## Co(tmeda)(CH3)Cl adsorbed on Al/Co-terminated CoAl(110), tmeda: tetramethylethylenediamine
rev-vdW-DF2 results
remark: some starts fell apart, so it may be short-lived
d_min(Co–Al), adsorbate Co to surface Al: 2.39 Å
nearest-neighbour distance from adsorbate Co to surface Co: 2.69 Å
d_min(C–Co), adsorbate C to surface Co: 2.04 Å
d_min(C–Al), adsorbate C to surface Al: 2.51 Å
d_min(H–Co), adsorbate H to surface Co: 1.59 Å
d_min(Cl–Co), adsorbate Cl to surface Co: 2.31 Å